Calculated properties

According to HSE03, Al2Cr7 (space group No. 164) has an electronic density of states near the Fermi level (within about 0.2 eV) of 0.471 states/eV per atom.
At the HSE06 hybrid DFT level, Cu2Ni (space group No. 164) (remark: doubtful: it includes the strain energy of another functional's geometry) shows a ΔEf of 0.1 eV per atom.
At the DFT (PBEsol) level, Ba2ScAgO4 (space group P4/mmm) shows a compression modulus of 92 GPa.
According to HISS, NiO4Ta (space group No. 119) (remark: doubtful: a missing or small moment may come from starting with too little spin, or none) has a volume of 11 Å³/atom.
At the PET-MAD-S 1.6 (machine-learned potential) level, GaNTi2 (space group No. 194) shows a volume of 13 Å³/atom.
According to r²SCAN+D4, InSbSTe2 (space group C2/m) (remark: doubtful) has a harmonic average of the effective mass of holes over crystal directions of 0.657 mₑ.
At the optB88-vdW level, Rh5Ti (space group No. 65) shows an electronic density of states near the Fermi level (within about 0.2 eV) of 1.115 states/eV per atom.
According to DFT (PBEsol), half-Heusler AuPbSc has a compression modulus of 89 GPa.
At the HSE06 hybrid DFT level, AgBa2Cu3O4 (space group No. 12) shows a ρ_calc of 6.141 g/cm³, a mean distance to the closest neighbouring atom of 2.004 Å, an a-axis length of 11.56 Å, a b-axis length of 5.703 Å, a lattice parameter c of 5.934 Å and an interaxial angle β in the conventional cell of 118.3 deg.
At the HSE06 hybrid DFT level, CTi3 (space group No. 63) shows a volume of 13 Å³/atom.
At the r2SCAN meta-GGA level, SnGe4 (space group Imma) (+2.4% biaxial strain in the (100) plane) shows a frequency of the lowest Γ-point optical mode (negative values denote imaginary frequencies) of 50.89 1/cm.
At the MACE-MPA-0 (machine-learned potential) level, TaRh2Cu (space group Pmmm) shows a frequency of the lowest Γ-point optical mode (negative values denote imaginary frequencies) of 106.8 1/cm.
According to PBEsol+D3(BJ)+SOC, rock-salt cadmium(II) sulfide (uniaxial strain ε = -0.5% along [110]) (remark: doubtful: the gap is so narrow that the bands may be crossed or inverted) has a calculated direct band gap of 1.557 eV. Experiment gives unstrained CdS (greenockite, P63mc) a band gap of 2.4 eV.
According to r2SCAN meta-GGA, CZr5 (space group No. 166) has a calculated VBM–CBM gap of 0.0 eV.
At the MACE-MPA-0 (machine-learned potential) level, Co4NbRh (space group No. 216) shows a frequency of the lowest Γ-point optical mode (negative values denote imaginary frequencies) of 94.18 1/cm.
According to HSE12, Ir2Ru (space group No. 164) has an electronic density of states near the Fermi level (within about 0.2 eV) of 0.559 states/eV per atom and a mean Fermi speed of 9.778 10⁵ m/s.
According to HSE06 hybrid DFT, KLiAg3NBr2 (space group R3m) (remark: doubtful: it includes the strain energy of another functional's geometry) has a mixing energy relative to KLi4NBr2 and KAg4NBr2 in the R-3m structure of -4.223 meV per atom.
According to r2SCAN meta-GGA, Cs2Au2Zn2Te3Se (space group Cm) has a harmonic average of the effective mass of holes over crystal directions of 0.617 mₑ, a maximum zone-centre vibrational frequency of the computational cell of 213.1 1/cm and a mixing energy relative to CsAuZnSe2 and CsAuZnTe2 in the Cmme structure of 3.941 meV per atom.
According to DFT (PBEsol), BaCa8P6 (space group No. 148) has a calculated VBM–CBM gap of 1.4 eV.
According to WC, B2CoNiSc (space group No. 119) has an electronic density of states near the Fermi level (within about 0.2 eV) of 0.407 states/eV per atom.
At the SevenNet-0 (machine-learned potential) level, Al4HfPt5 (space group No. 123) shows a frequency of the lowest Γ-point optical mode (negative values denote imaginary frequencies) of 16.78 1/cm.
At the DFT (PBEsol) level, Ta3NbMo2C6 (space group P3m1) shows a volume of 11 Å³/atom.
At the r2SCAN meta-GGA level, Ru3Al (space group Fm-3m) shows a net magnetic moment μ of 0.6 Bohr magnetons per atom.
According to HSE06 hybrid DFT, ordered Rb0.8Li0.2H (space group No. 166) (remark: doubtful) has an electron effective mass m* of 0.55 mₑ.
At the DFT-LDA level, BaCu3Ni2 (space group No. 191) shows a ΔEf of 0.0 eV per atom.
According to SevenNet-0 (machine-learned potential), AlGaNi (space group No. 216) (using the CuGaAl cell parameters) has a frequency of the lowest Γ-point optical mode (negative values denote imaginary frequencies) of 141.4 1/cm.
At the DFT (PBEsol) level, Al4PAs2Sb (space group R3m) shows a calculated VBM–CBM gap of 0.4 eV.
According to DFT-LDA, ordered In0.2Al0.8Sb (space group No. 82) (using the GaAl4Sb5 cell parameters) has a calculated VBM–CBM gap of 1.1 eV.
At the GW (G0W0@r²SCAN) level, AsF4K (space group No. 5) (+1.5% (001) biaxial strain, out-of-plane dimension fixed) shows a calculated direct band gap of 8.644 eV.
According to N12, CoGe2N2S2 (space group No. 12) (under 2 GPa pressure) has an electronic density of states near the Fermi level (within about 0.2 eV) of 0.374 states/eV per atom.
According to DFT (PBEsol), ordered LaCo2As0.5P1.5 (space group No. 38) has a volume of 16 Å³/atom.
At the SCAN+rVV10 level, Au2Se3Si (space group No. 36) shows a calculated direct band gap of 1.445 eV.